Crystal  Space group  Case  Method  Mean atomic volume [Å3/atom]
AlAsSiS  No. 156  +1% biaxial strain in the (0001) plane  PET-OMAD-S+D3(BJ) (machine-learned potential)  20.9